Calculated properties

| crystal | space group | method | computed band gap [eV] |
|---|---|---|---|
| ordered AlAs0.5Sb0.5 | P3m1 | GW (G₀W₀@PBE) | 0.84 |